Simulation summary

1. monoclinic HfO2 (P21/c), Cr on Hf's site, charge -1, 3 unpaired electrons, no free-carrier scattering, 1e20 defects/cm³, averaged over directions: PBEsol (partly with r2SCAN force constants) + T-matrix and Boltzmann transport (remark: the same calculation in r2SCAN missed its lab check on dopants that give free carriers; the defect's scattering is probably a little low; leaves out scattering by the defect's spin or reorientation; the host's anharmonic force constants fit less well than usual) κ_lat at room temperature with boundary scattering (L = 20 nm) 4.89 W/m-K, κ_lat at room temperature with boundary scattering (L = 100 nm) 7.57 W/m-K, κ_lat at room temperature with boundary scattering (L = 1000 nm) 10.6 W/m-K
2. wurtzite AlN (P63mc), Mg on Al's site next to Ti on Al's site, charge +1, spin 1/2, about Cs symmetry, nucleus: Al with 4 N at 1.87 to 1.91 Å, 1.91 Å from the atom with the most spin: HSE06 (remark: the isotropic part lacks core polarization) smallest-magnitude principal component of A(²⁷Al) -24.5 MHz, principal ²⁷Al hyperfine coupling of second-largest magnitude -27.7 MHz, aluminum-27 A-tensor principal value with the largest magnitude -28.8 MHz